Calculated properties

formula; symmetry; case; functional; remark; formation energy E_f [eV]
ordered Ge0.5Si0.5CrTe3; R3; neutral chromium vacancy (VCr) (site 2 of 2), 30-atom supercell, elemental reference states; MACE-MPA-0 (machine-learned potential); doubtful: it includes the strain energy of another functional's geometry; 1.87
calcite CaCO3; R-3c; neutral O vacancy, 30-atom cell, from the pure elements; MACE-MPA-0 (machine-learned potential); -; 5.44
ordered In0.5Ga0.375Al0.125N; P-4; neutral nitrogen vacancy (VN) (next to 1 Ga and 3 In), 32-atom supercell, elemental reference states; DFT (PBE); -; 1.60
perovskite cesium cadmium fluoride; -; neutral copper at an interstitial site (Cu_i), 40-atom supercell, elemental reference states; DFT (PBEsol); doubtful: it includes the strain energy of another functional's geometry; 4.21
CsOs2O6; I4_1/amd; neutral oxygen vacancy (VO), 36-atom supercell, elemental reference states; DFT (PBEsol); -; 3.16
Hf2NbN3; Immm; neutral hafnium vacancy (VHf), 30-atom supercell, elemental reference states; MACE-MPA-0 (machine-learned potential); -; 2.24
ordered Ge0.25Si0.75; Pm; neutral silicon vacancy (VSi) (site 1 of 9), Si-rich case, periodic cell with 24 atoms; DFT (PBEsol); -; 3.00
lithium oxide; R-3m; neutral lithium vacancy (VLi), 24-atom supercell at +1.6% equibiaxial strain parallel to (111), O-rich growth conditions; MACE-MPA-0 (machine-learned potential); -; -0.02
Sn2CSi5; Cmm2; neutral silicon vacancy (VSi) (site 2 of 3), 32-atom supercell, elemental reference states; DFT (PBEsol); -; 0.86
CsRbTeSe4; Cm; neutral Te-on-Se antisite (site 2 of 2), 28-atom cell, from the pure elements; r²SCAN+D4; doubtful: it includes the strain energy of another functional's geometry; 0.18
Ga4P2SbAs; I-4; neutral Ga-on-As antisite, 40-atom cell, from the pure elements; DFT (PBEsol); -; 1.86
InGa3Al2N6; P3m1; neutral Al vacancy (site 1 of 2), 36-atom cell, from the pure elements; DFT (PBE); -; 8.32
PdTaNbS6; Cm; neutral hydrogen at an interstitial site (H_i), 27-atom supercell, elemental reference states; PBE+D3(BJ); -; 0.03
NaSnSb; P6_3mc; neutral copper at an interstitial site (Cu_i), 24-atom supercell, elemental reference states; PET-OMat-S+D3(BJ) (machine-learned potential); -; 0.66
magnesium tin nitride; R3m; neutral nitrogen vacancy (VN) (next to 1 Mg and 3 Sn), 28-atom supercell, elemental reference states; DFT (PBE); doubtful: it includes the strain energy of another functional's geometry; 1.41
TaWMo2Se8; Pmm2; neutral selenium vacancy (VSe) (site 1 of 4), 24-atom supercell, elemental reference states; PET-OMAD-S (machine-learned potential); doubtful: it includes the strain energy of another functional's geometry; 3.11
K4ZnP2; R-3m; neutral zinc vacancy (VZn), 28-atom supercell at +1% equibiaxial strain parallel to (0001), pure elements as reservoirs; DFT (PBE); doubtful: it includes the strain energy of another functional's geometry; 1.94
LaMnSi2; Cmcm; neutral La vacancy, 32-atom cell, from the pure elements; PET-OMat-S (machine-learned potential); -; 3.98
GeSi3O8; C2; neutral O interstitial, 24-atom cell, from the pure elements; DFT (PBEsol); -; 1.78
dhcp Pd; P63/mmc; neutral Pd vacancy (site 2 of 2), 36-atom cell, from the pure elements; PET-MAD-S 1.6 (machine-learned potential); -; 1.52
Sn3Ge4Si3; Cm; neutral Si vacancy (next to 1 Ge and 3 Si), 30-atom cell, from the pure elements; DFT (PBEsol); doubtful; 0.81
ordered Ta0.5Nb0.5Co3; P-6m2; neutral cobalt vacancy (VCo) (site 2 of 2), 24-atom supercell, elemental reference states; DFT (PBEsol); -; 2.14
TiSn2Se6; R-3; neutral tin-on-selenium antisite defect (SnSe), 36-atom supercell, elemental reference states; PET-OMat-S (machine-learned potential); doubtful: it includes the strain energy of another functional's geometry; 0.08
CsRb3H4; Pm-3m; neutral Rb vacancy, 32-atom cell, from the pure elements; DFT (r2SCAN); doubtful: it includes the strain energy of another functional's geometry; 3.02